Calculations on an O atom (bonded to 3 In and 1 Zn; 3.47 Å from the defect) at interstitial H (charge +1; as a hydroxyl; nearest metals Zn at 2.5 Å, In at 2.6 Å, Ga at 2.9 Å, Zn at 2.9 Å and Zn at 3.1 Å) in InGaZnO$_4$ (amorphous, quench rate = 3 K/ps) with r2SCAN (remark: not checked against measurements; a learned potential made the glass; includes a lasting rearrangement of the glass; without the cell's charged background, about 0.2 eV higher per unit of positive charge; with the core hole its sign may differ) yield an initial-state ΔBE(O 1s) vs. the O mean in the defect-free film of -0.33 eV and an O 1s BE shift (initial state only, same atom, defective minus pristine) of 0.00 eV.